{"formula": "CH3 adsorbed on CH2CHCHCH2-precovered Mo(110) with 1.8 CH2CHCHCH2 per nm²", "case": "lateral cell area: 1.12 nm²", "xc": "rev-vdW-DF2", "remark": "the layer has a lower arrangement that the search missed", "shortest bond from adsorbate C to surface Mo [Å]": 2.29, "longest C-H bond length within the adsorbate [Å]": 1.13}